Simulation summary

CCSD(T)//ωB97X-D3(BJ) run on gas-phase dissociative ionization e⁻ + SiMe2(NCO) → SiMe2 + NCO⁺ + 2 e⁻ (remark: not checked against measurements) finished: E_th (thermochemical, 0 K) = 15.73 eV
ωB97M-V//ωB97X-D3(BJ) run on gas-phase ion-pair formation e⁻ + RhCp(NCMe) → RhCp⁻ + MeCN⁺ + e⁻, NCMe: acetonitrile (remark: not checked against measurements) finished: E_th (thermochemical, 0 K) = 12.34 eV
PBE0-D3(BJ)//ωB97X-D3(BJ) run on the gas-phase dissociative electron attachment e⁻ + GeOCl → GeO⁻ + Cl (remark: not checked against measurements) finished: E_th (thermochemical, 0 K) = 1.26 eV
PBE0-D3(BJ)//ωB97X-D3(BJ) run on the gas-phase dissociative ionization e⁻ + Si(OEt) → Si⁺ + OEt + 2 e⁻ (remark: not checked against measurements; a structure keeps a stray imaginary mode) finished: E_th (thermochemical, 0 K) = 12.56 eV
B2GP-PLYP-D3(BJ)//ωB97X-D3(BJ) run on gas-phase ion-pair formation e⁻ + Zr(NEtMe) → Zr⁻ + NEtMe⁺ (rearranged) + e⁻ (remark: not checked against measurements; a ground state's spin is unsure; an atom's spin-orbit lowering may be too small) finished: E_th (thermochemical, 0 K) = 8.49 eV
B2GP-PLYP-D3(BJ)//ωB97X-D3(BJ) run on gas-phase dissociative ionization e⁻ + InMe2(OH2) → InMe2⁺ + H2O + 2 e⁻ (remark: not checked against measurements) finished: E_th (thermochemical, 0 K) = 6.06 eV
PBE0-D3(BJ)//ωB97X-D3(BJ) run on the gas-phase dissociative electron attachment e⁻ + OCH2CF3 → CF3CHO + H⁻, parent molecule: 2,2,2-trifluoroethoxyl radical (remark: not checked against measurements) finished: E_th (thermochemical, 0 K) = 0.57 eV
PBE0-D3(BJ)//ωB97X-D3(BJ) run on gas-phase dissociative electron attachment e⁻ + Ru(allyl)I → RuI + allyl⁻ (remark: not checked against measurements) finished: E_th (thermochemical, 0 K) = 2.73 eV
PBE0-D3(BJ)//ωB97X-D3(BJ) run on dissociative attachment of a free electron to MgCl(NH2) (gas phase, products Mg(NH2)⁻ and Cl) (remark: not checked against measurements) finished: E_th (thermochemical, 0 K) = 3.72 eV
r2SCAN-D4//ωB97X-D3(BJ) run on the gas-phase dissociative ionization e⁻ + AlH(PH3) → Al(PH3) + H⁺ + 2 e⁻ (remark: not checked against measurements) finished: E_th (thermochemical, 0 K) = 16.42 eV
ωB97M-V//ωB97X-D3(BJ) run on neutral loss of PF3 on electron ionization of gaseous Ir(PF3)3 (products: Ir(PF3)2⁺ + PF3 + 2 e⁻) (remark: not checked against measurements) finished: E_th (thermochemical, 0 K) = 9.38 eV
r2SCAN-D4//ωB97X-D3(BJ) run on gas-phase dissociative ionization e⁻ + Hf(OiPr)3 → Hf(OiPr)2⁺ + OiPr + 2 e⁻ (remark: not checked against measurements) finished: E_th (thermochemical, 0 K) = 10.80 eV
ωB97M-V//ωB97X-D3(BJ) run on gas-phase dipolar dissociation e⁻ + ZnCl2(OH2) → ZnCl2⁻ + H2O⁺ + e⁻ (remark: not checked against measurements) finished: E_th (thermochemical, 0 K) = 11.93 eV
r2SCAN-D4//ωB97X-D3(BJ) run on gas-phase dissociative attachment (e + Ir(C2H4)(CO) → CO + Ir(C2H4)⁻) (remark: not checked against measurements; a ground state's spin is unsure) finished: E_th (thermochemical, 0 K) = 1.95 eV
B2GP-PLYP-D3(BJ)//ωB97X-D3(BJ) run on gas-phase dissociative attachment (e + MoF5(SH) → SH + MoF5⁻) (remark: not checked against measurements) finished: E_th (thermochemical, 0 K) = -1.78 eV
PBE0-D3(BJ)//ωB97X-D3(BJ) run on dissociative attachment of a free electron to HfOCl2 (gas phase, products HfCl2⁻ and O) (remark: not checked against measurements) finished: E_th (thermochemical, 0 K) = 5.88 eV